{"compound": "bismuth zinc titanate (Bi2ZnTiO6)", "space_group": "No. 107", "method": "QSGW", "minimum vertical gap Eg,dir in qsGW [eV]": 4.66}